crystal; space group; system; functional; remark; result
gas-phase reaction of Mo(CH2CHCHCH2)2 with CH3CH2I giving the oxidative-addition product Mo(CH2CHCHCH2)2(C2H5)I; -; -; PBE0-D3(BJ)//ωB97X-D3(BJ); "the same calculation in ωB97M-V missed its lab check on activation energies; backside and radical paths weren't searched"; activation enthalpy at 298 K relative to the separated reactants on the triplet surface 17.4 kJ mol⁻¹
amorphous indium-gallium oxide (2:1 In:Ga); -; "O atom (neighbours Ga at 1.90 Å (which has 4 O), In at 2.06 Å (4 O), In at 2.16 Å (5 O); 2.0 Å from the defect) at an O vacancy holding one H (charge -1; as H on metal; the missing O was bonded to 3 In and 1 Ga; nearest metals In at 1.9 Å, Ga at 2.1 Å, In at 2.1 Å, In at 2.6 Å and In at 3.3 Å)"; r²SCAN; "not checked against measurements; a learned potential made the glass; the structure isn't a minimum in HSE06; it may ionize in a larger cell; metals trap two of the electrons, and in HSE06 such forms are almost never as stable as charge +1; without the cell's charged background, about 0.2 eV higher per unit of positive charge; with the core hole its sign may differ"; "initial-state contribution to the O 1s binding energy shift from the average over O atoms in the defect-free film 0.35 eV; initial-state O 1s core-level binding energy shift relative to the same atom in the defect-free structure 0.60 eV"
interstitially incorporated Mo in amorphous Y2O3; -; charge: 0, configurational average over supercells; PBEsol on r2SCAN geometries; "not checked against measurements; a learned potential made the glass; a saddle is unconfirmed; may be too low, as a lower state was found; a lower path may be missing"; migration energy barrier to a distance of 10 Å, referenced to the lowest site 3.88 eV
zinc-blende GaP; F-43m; vacancy of P next to interstitial H, charge +1, spin 1/2, about Cs symmetry, nucleus: Ga with 1 H at 1.60 Å and 3 P at 2.35 to 2.36 Å, 3.91 Å from the atom with the most spin; HSE; this charge is never the stable one; "atomic spin population (Voronoi partitioning) 0.035 electrons; s contribution to the site's PAW-sphere spin magnetisation 0.027 electrons; p contribution to the site's PAW-sphere spin magnetisation 0.040 electrons; d contribution to the site's PAW-sphere spin magnetisation 0.003 electrons"
zinc-blende Si0.5Ge0.5; F-43m; F-O pair (F_i–O_i), an ordered alloy, charge 0, spin 1/2, about Cs symmetry, nucleus: F with 1 Si at 1.69 Å, part of the defect, 4.48 Å from the atom with the most spin; r2SCAN on HSE06 geometries; "this charge is never the stable one; sensitive to the k-mesh; in a test radical the isotropic part was over 25% off the all-electron value"; "isotropic ¹⁹F hyperfine coupling constant 28.3 MHz; anisotropic ¹⁹F hyperfine constant b (A∥ = a + 2b) 17.1 MHz"
V_Si near the Si4O5N2/Si(001) interface; -; 0.6 Å deep in the Si from interface 2, site with 2 O and 2 Si bonds; r²SCAN; "one site in one model; one charge is only metastable; a nearby site is lower; a lower state of another sort isn't counted; the defect moves or rebonds away from this site; includes a wider rearrangement of the stack; its rebonding leaves an atom further out short of a bond; the same calculation in HSE06 missed its lab check"; "E(0/-1) − E_V, with E_V of Si 0.87 eV; E(0/-2) − E_V, with E_V of Si 0.81 eV"
the gas-phase abstraction Rh(MeCp)(chd) + CH3 → Rh(cyclo[CH2CHCHCHCHCH])(MeCp) + CH4; -; chd: 1,3-cyclohexadiene; transition-state theory with Eckart tunneling on ωB97M-V//ωB97X-D3(BJ); not checked against measurements; "log10 per-collision reaction probability (HPL, 100 °C) -8.0; log10 per-collision reaction probability (HPL, 200 °C) -7.3; log10 per-collision reaction probability (HPL, 300 °C) -6.8; log10 per-collision reaction probability (HPL, 400 °C) -6.4"
α-cristobalite SiO2(101) with a single-silanol density of 4.9 nm⁻²; -; "band of the antisymmetric N-C stretch of CH3 bonded to N (the highest in wavenumber of 3 such; one mode per cell) at the reacting site after the step Hf-O-H* + SiH(NMe2)3 → Hf-O-SiH(NMe2)2* + HNMe2 (earlier: HfCl4 binds at O-H and loses Cl as HCl, then H2O replaces the grafted group's Cl with OH, releasing HCl (three times)), 1.6 nm² surface cell"; GGA-PBEsol; the product may have lower forms; average length of the bonds undergoing the stretching vibration 1.448 Å
elementary step Ni(CH2CHCH2)2* → Ni(CH2CHCH2)(CH2CHCH)* + H* on NiSi(111) (Ni/Si termination, N(CH3)2 precoverage 2.6 nm⁻²); -; supercell area of 1.16 nm²; r2SCAN+rVV10//rev-vdW-DF2; "the same calculation in rev-vdW-DF2 missed its lab check on clean surfaces' barriers; the layer rearranges into a higher form than its reference, and a lower one may exist"; E_a from the adsorbed reactant 0.72 eV
m-hafnium dioxide; -; La-H pair (La_Hf–H_i), charge-state-specific ground-state geometry; r²SCAN; not checked against measurements; "E(0/-2) - E_VBM 3.36 eV; linear pressure coefficient of ε(0/-2) − E_VBM 10 meV/GPa; pressure coefficient of the depth of the (0/-2) charge transition level below the conduction band edge -4 meV/GPa"
Ge; Fd-3m; Ag on Ge's site at the perfect screw dislocation, Burgers vector 1/2⟨110⟩, line along ⟨110⟩, core structure: glide set, reconstructed with a double period, one defect per 16.1 Å of line; r²SCAN; -; "d_NN(Ag), bulk, q = -1 2.46 Å; Löwdin charge of Ag in the bulk, charge state -1 0.73 e"
bare amorphous InGaZnO4; -; "C atom (bonded to 3 H and N; one of 8 alike) of intact adsorbed Zr(NMe2)4, coverage 0.86 per nm²"; PBEsol ΔSCF on r2SCAN+rVV10 geometries; "not checked against measurements; one small patch, and a learned potential made the glass; partly dissociated, with a bond stretched by over 18%"; C 1s CLS relative to gas-phase Zr(NMe2)4 reference (C bonded to 3 H and N, mean over 8 atoms) 0.30 eV
threefold-coordinated Ge atom bonded to two Ge and one O, close to the SiO2/Ge(001) interface; -; 0.6 Å into the Ge from interface 1, total charge 0, reaction: Ge• + HCl → Ge-Cl + H; r²SCAN; "one path at one site in one model; the released atom ends up bonded, not free; an end point may not be fully relaxed; may include a change elsewhere in the stack; not checked against measurements"; E_FS − E(DB⁰) − E(HCl, gas) 1.04 eV
interstitial H atom just below the stepped (211) surface of rhodium; -; hydrogen overlayer of 9.9 atoms/nm² (7 per cell), most loosely bound atom at its most stable interstitial site 2.15–4.3 Å deep, others left adsorbed; rev-vdW-DF2; -; "maximum host displacement Δr_max due to all H atoms in the cell 0.08 Å; host-lattice strain energy per cell due to all H atoms 0.18 eV"
wurtzite aluminium nitride; P6_3mc; B-Mg pair (B_Al–Mg_Al), charge +1, spin 1, about Cs symmetry, nucleus: N with 3 Al at 1.89 to 1.92 Å, with the most spin; r2SCAN on HSE06 geometries; in a test radical the isotropic part was over 25% off the all-electron value; "isotropic part of the nitrogen-14 hyperfine tensor 23.9 MHz; ¹⁴N dipolar HFCC A_dip (A∥ = A_iso + 2A_dip) 18.2 MHz"
initially bare Si(100), with buckled dimers (p(2×2)), after adsorbing 13.5 S per nm²; -; 1.18 nm² cell; r2SCAN+rVV10; a rebuilt layer, which a real surface needn't reach; broken back-bond count per simulation cell 14